zinc-blende indium phosphide, Sb diffusing interstitially, +3 charge state / DFT-r2SCAN / migration barrier in all three dimensions 0.83 eV
anatase titanium dioxide, vacancy-mediated Si diffusion on the Ti sublattice, -4 charge state / DFT-r2SCAN (remark: this method missed its lab check) / migration barrier along [1 0 0] 2.23 eV
monoclinic zirconia, C diffusing interstitially, -2 charge state / CCSD(T) embedded in RPA+ (remark: this method missed its lab check) / migration energy within the (1 0 0) plane 1.93 eV
garnet YAG, Co diffusing interstitially, +3 charge state, unpaired electrons: 4 / RPA+ on r²SCAN's orbitals (remark: this method missed its lab check) / migration energy for three-dimensional diffusion 1.06 eV
SiO2 [P3221], Sn migration by the interstitial mechanism, α-quartz, charge +2 / DFT-r2SCAN (remark: The lowest form's or the saddle's largest moves, in the smaller cell and then in HSE06, add up to over 0.8 Å, so HSE06's value is less sure) / migration barrier along [0 0 1] 0.21 eV / upper bound to the energy barrier for migration in three dimensions 1.69 eV
rutile tin dioxide, vacancy-mediated Cl diffusion on the O sublattice, +1 charge state / RPA+ on HSE06's orbitals (remark: The lowest form has the vacancy as far from the guest as the definition allows, so they may repel, and be kept together only by the definition; HSE06's own value at that k-point differs by 0.68 eV from that with the cell's usual sampling, so the defect's levels disperse or its state differs; this method missed its lab check) / migration barrier along [0 0 1] 3.71 eV
wurtzite gallium nitride, Ti diffusing interstitially, +3 charge state, unpaired electrons: 1 / RPA+ on r²SCAN's orbitals (remark: this method missed its lab check) / migration energy within the (0 0 1) plane 2.06 eV
β-gallium oxide, Zr diffusing interstitially, +4 charge state / RPA+ on r²SCAN's orbitals (remark: In r2SCAN a form with the displaced host atom further from the guest, or the host further rearranged, lies up to 0.2 eV below the lowest compact form; this method missed its lab check) / migration barrier along [0 1 0] 1.42 eV
bulk 2H-tungsten disulfide, Ni diffusing interstitially, neutral / DFT-HSE06 / migration barrier within the (0 0 1) plane 1.24 eV
LaAlO3, H migration by the interstitial mechanism, rhombohedral, charge -1 / DFT-HSE06 (remark: this method missed its lab check) / migration energy within the (0 0 1) plane 1.05 eV
θ-alumina, Fe diffusing interstitially, +3 charge state, unpaired electrons: 5 / DFT-HSE06 / migration barrier along [0 1 0] 0.55 eV
zinc-blende boron nitride, P diffusing interstitially, -1 charge state / RPA+ on r²SCAN's orbitals (remark: The r2SCAN search in the smaller supercell gave a path whose top lies 0.3 eV above this path's highest saddle in that same cell; this method missed its lab check) / migration energy for three-dimensional diffusion 5.74 eV
ZnO [P63mc], P migration by the interstitial mechanism, wurtzite, charge +3 / DFT-HSE06 (remark: In r2SCAN a form with the displaced host atom further from the guest, or the host further rearranged, lies up to 0.3 eV below the lowest compact form; At the lowest form or the saddle a carrier is only weakly bound, and spreads over much of the supercell) / migration barrier within the (0 0 1) plane 1.35 eV
bixbyite scandium oxide, In diffusing interstitially, +1 charge state / DFT-r2SCAN / migration barrier in all three dimensions 1.45 eV
orthorhombic disilicon dinitride oxide, Ag diffusing interstitially, +1 charge state / DFT-HSE06 / migration barrier along [0 0 1] 0.64 eV
Mo3Al8 [C2/m], vacancy-mediated Al self-diffusion, path: the easiest / r²SCAN on a learned potential's paths / diffusion energy barrier 0.74 eV
3C-silicon carbide, Ni diffusing interstitially, neutral / DFT-HSE06 / migration barrier in all three dimensions 2.30 eV
Y2O3 [Ia-3], Ta migration by the interstitial mechanism, bixbyite, charge +2, unpaired electrons: 3 / DFT-HSE06 (remark: If the spin changes on the way, to 1 unpaired electrons, the barrier in r2SCAN could be as low as 2.12 eV; If the spin changes on the way, to 1 unpaired electrons, the barrier in HSE06 could be as low as 2.26 eV) / migration barrier in all three dimensions 2.46 eV
diamond-cubic germanium, Sn diffusing interstitially, +2 charge state / DFT-r2SCAN / migration barrier in all three dimensions 1.29 eV
zinc-blende gallium arsenide, Cu diffusing interstitially, +1 charge state / RPA+ on HSE06's orbitals / migration energy for three-dimensional diffusion 0.22 eV
zinc-blende aluminum arsenide, Br diffusing interstitially, +1 charge state / RPA+ on HSE06's orbitals (remark: not checked against measurements) / migration energy for three-dimensional diffusion 1.24 eV
monoclinic hafnium oxide, He diffusing interstitially, neutral / DFT-HSE06 (remark: this method missed its lab check) / migration energy within the (1 0 0) plane 1.71 eV
ordered zinc-blende In0.5Ga0.5As, B diffusing interstitially, +1 charge state / DFT-HSE06 / migration energy within the (0 0 1) plane 1.10 eV
rutile germanium dioxide, B diffusing interstitially, +3 charge state / DFT-r2SCAN / migration barrier along [0 0 1] 1.00 eV / upper bound to the energy barrier for migration in three dimensions 2.57 eV